DFT results

Formula & Case & Method & Remark & Result \\
\hline
amorphous In-Ga oxide (In:Ga = 1:2) & O atom (bonded to 1 In and 3 Ga; to 3 Ga without the defect; 3.50 Å from the defect) at an O vacancy (charge 0; the missing O was bonded to 2 In and 1 Ga; nearest metals Ga at 1.6 Å, In at 1.7 Å, In at 2.7 Å, In at 2.9 Å and Ga at 3.4 Å) & HSE06 on r2SCAN geometries & such values missed their lab check; a learned potential made the glass & quadrupole coupling C_Q of ¹⁷O 3.24 MHz \\
amorphous In-Ga oxide (In:Ga = 1:5) & O atom (bonded to 1 In and 2 Ga; 2.79 Å from the defect) at an O vacancy holding one H (charge +1; as H on metal; the missing O was bonded to 1 In and 2 Ga; nearest metals Ga at 1.6 Å, Ga at 2.0 Å, In at 2.5 Å, Ga at 3.3 Å and Ga at 3.6 Å) & LAK on r2SCAN geometries & such values missed their lab check; a learned potential made the glass & quadrupole coupling C_Q of ¹⁷O 3.93 MHz \\
indium gallium oxide (amorphous, 3 In per 1 Ga) & O atom (bonded to 4 In; 3.57 Å from the defect) at interstitial H (charge -1; as a hydroxyl; nearest metals In at 2.4 Å, In at 2.6 Å, In at 2.8 Å, In at 2.8 Å and In at 3.5 Å) & LAK on r2SCAN geometries & such values missed their lab check; a learned potential made the glass; it may ionize in a larger cell; metals trap two of the electrons, and in HSE06 such forms are almost never as stable as charge +1; includes a lasting rearrangement of the glass & quadrupole coupling C_Q of ¹⁷O -1.83 MHz \\
gallium zinc oxide (amorphous, 1 Ga per 5 Zn) & O atom (neighbours Zn at 1.93 Å (which has 4 O), Zn at 1.98 Å (4 O), Zn at 1.99 Å (3 O), Zn at 2.23 Å (4 O); 3.94 Å from the defect) at an O vacancy (charge +2; the missing O was bonded to 4 Zn; nearest metals Zn at 2.0 Å, Zn at 2.2 Å, Zn at 2.6 Å, Zn at 2.9 Å and Zn at 3.3 Å) & HSE06 on r2SCAN geometries & such values missed their lab check; a learned potential made the glass & quadrupole coupling C_Q of ¹⁷O -2.14 MHz; field-gradient asymmetry η 0.56 \\
amorphous indium gallium zinc oxide with an atomic ratio of In:Ga:Zn = 1:3:6 & O atom (bonded to 1 In and 2 Ga; 2.39 Å from the defect) at an O vacancy holding one H (charge -1; as H on metal; the missing O was bonded to 1 In, 1 Ga and 2 Zn; nearest metals Zn at 1.6 Å, Zn at 1.8 Å, Ga at 2.2 Å, In at 2.3 Å and Zn at 2.6 Å) & r²SCAN & such values missed their lab check; a learned potential made the glass; it may ionize in a larger cell; metals trap two of the electrons, and in HSE06 such forms are almost never as stable as charge +1 & quadrupole coupling C_Q of ¹⁷O 5.19 MHz; field-gradient asymmetry η 0.48 \\
amorphous In-Ga-Zn oxide (In:Ga:Zn = 2:1:3) & O atom (bonded to 2 In and 1 Ga at 1.90 to 2.10 Å), defect-free, quenched sample 6 & r2SCAN with semicore states & such values missed their lab check; a learned potential made the glass & quadrupole coupling C_Q of ¹⁷O 5.19 MHz \\
indium gallium oxide (amorphous, 2 In per 1 Ga) & O atom (bonded to 3 In and 1 Ga at 1.95 to 2.22 Å), quenched structure 7, no defects & r2SCAN with semicore states & such values missed their lab check; a learned potential made the glass & quadrupole coupling C_Q of ¹⁷O -1.89 MHz \\
amorphous indium gallium zinc oxide with an atomic ratio of In:Ga:Zn = 1:2:1 & O atom (bonded to 2 Ga and 1 Zn; 3.45 Å from the defect) at an O vacancy holding two H (charge 0; as two H on metals; the missing O was bonded to 2 Ga and 1 Zn; nearest metals Ga at 1.7 Å, Zn at 2.6 Å, Ga at 2.6 Å, Ga at 3.1 Å and Ga at 3.1 Å) & LAK on r2SCAN geometries & such values missed their lab check; a learned potential made the glass; includes a lasting rearrangement of the glass & quadrupole coupling C_Q of ¹⁷O 5.17 MHz \\
amorphous Ga-Zn oxide (Ga:Zn = 1:1) & O atom (bonded to 1 Ga and 3 Zn at 1.84 to 2.10 Å), defect-free, quenched sample 8 & LAK on r2SCAN geometries & such values missed their lab check; a learned potential made the glass & quadrupole coupling C_Q of ¹⁷O -3.04 MHz \\
amorphous indium gallium zinc oxide with an atomic ratio of In:Ga:Zn = 3:1:1 & O atom (bonded to 4 In; 3.77 Å from the defect) at an O vacancy holding two H (charge +2; as one H on metal and a hydroxyl; the missing O was bonded to 4 In; nearest metals In at 2.1 Å, In at 2.5 Å, In at 2.6 Å, In at 3.1 Å and In at 3.7 Å) & HSE06 on r2SCAN geometries & such values missed their lab check; a learned potential made the glass & quadrupole coupling C_Q of ¹⁷O -1.50 MHz \\
amorphous Ga-Zn oxide (Ga:Zn = 5:1) & O atom (bonded to 3 Ga at 1.81 to 2.00 Å), defect-free, quenched sample 8 & LAK on r2SCAN geometries & such values missed their lab check; a learned potential made the glass & quadrupole coupling C_Q of ¹⁷O 4.67 MHz \\
gallium zinc oxide (amorphous, 2 Ga per 1 Zn) & O atom (bonded to 1 Ga and 3 Zn; 3.67 Å from the defect) at interstitial H (charge -1; as a hydroxyl; nearest metals Ga at 2.5 Å, Zn at 2.5 Å, Ga at 2.5 Å, Ga at 2.7 Å and Ga at 2.8 Å) & LAK on r2SCAN geometries & such values missed their lab check; a learned potential made the glass; metals trap two of the electrons & quadrupole coupling C_Q of ¹⁷O 2.31 MHz \\
gallium zinc oxide (amorphous, 1 Ga per 2 Zn) & O atom (bonded to 1 Ga and 3 Zn; 2.82 Å from the defect) (the higher in coupling of 2 such) at an O vacancy (charge 0; the missing O was bonded to 4 Zn; nearest metals Zn at 1.5 Å, Zn at 1.6 Å, Zn at 1.9 Å, Zn at 2.2 Å and Zn at 3.1 Å) & r²SCAN & such values missed their lab check; a learned potential made the glass & quadrupole coupling C_Q of ¹⁷O 2.31 MHz; field-gradient asymmetry η 0.71 \\
amorphous InGaZnO$_{4}$ generated with a cooling rate of 3 K/ps & O atom (bonded to 3 In and 1 Ga; 3.10 Å from the defect) at interstitial H (charge +1; as a hydroxyl; nearest metals In at 2.6 Å, In at 2.6 Å, In at 2.6 Å, Zn at 2.7 Å and Zn at 3.0 Å) & HSE06 on r2SCAN geometries & such values missed their lab check; a learned potential made the glass & quadrupole coupling C_Q of ¹⁷O 2.88 MHz \\
amorphous indium gallium zinc oxide with an atomic ratio of In:Ga:Zn = 1:1:2 & O atom (bonded to 1 In, 1 Ga and 1 Zn; 3.34 Å from the defect) at an O vacancy (charge 0; the missing O was bonded to 2 In, 1 Ga and 1 Zn; nearest metals Ga at 1.6 Å, In at 1.9 Å, Zn at 2.3 Å, In at 2.7 Å and Ga at 3.0 Å) & HSE06 on r2SCAN geometries & such values missed their lab check; a learned potential made the glass; includes a lasting rearrangement of the glass & quadrupole coupling C_Q of ¹⁷O 5.85 MHz \\
indium zinc oxide (amorphous, 1 In per 2 Zn) & O atom (bonded to 1 In and 3 Zn at 1.93 to 2.23 Å), quenched structure 4, no defects & LAK on r2SCAN geometries & such values missed their lab check; a learned potential made the glass & quadrupole coupling C_Q of ¹⁷O 2.53 MHz \\